LAK predicts that Zr₂Ir (I4/mcm) has a mean density of states in a window of roughly ±0.4 eV centred on E_F of 0.943 states/eV per atom.
r2SCAN gives a Pt atom occupying an Au lattice site in AuIn₂ (Fm3̄m) (1 in 8) (remark: doubtful) a mean density of states in a window of roughly ±0.4 eV centred on E_F of 0.300 states/eV per atom.
PBE gives Ti3CN2 (Immm) a mean density of states in a window of roughly ±0.4 eV centred on E_F of 0.346 states/eV per atom.
PBE predicts that a neutral Ga-on-Pt antisite in BaPtZnGa (R3m) (32-atom cell) (remark: doubtful) has a mean density of states in a window of roughly ±0.4 eV centred on E_F of 0.541 states/eV per atom.
WC gives an In atom occupying a Mg lattice site (site 1 of 4) in Mg₆CuSn (Amm2) (16.7% In) a mean density of states in a window of roughly ±0.4 eV centred on E_F of 0.383 states/eV per atom.
LDA gives an As atom occupying a Si lattice site (next to 5 Si and 5 Ti) in Ti₂GeSi₃ (C2) (5.56% As) a mean density of states in a window of roughly ±0.4 eV centred on E_F of 0.348 states/eV per atom.
SCAN gives a neutral Co monovacancy in NiCoSi₄ (R3̄m) (24-atom cell) a mean density of states in a window of roughly ±0.4 eV centred on E_F of 0.241 states/eV per atom.
PBEsol predicts that Pt substituting for Co (site 1 of 2) in TaWCo6 (P-6m2) (16.7% Pt) has a mean density of states in a window of roughly ±0.4 eV centred on E_F of 0.784 states/eV per atom, a spin polarisation of the electronic states near the Fermi level of -13.11 %, a total magnetization of the cell of 1.759 μB and a largest local magnetic moment (spin contribution) of 0.500 μB.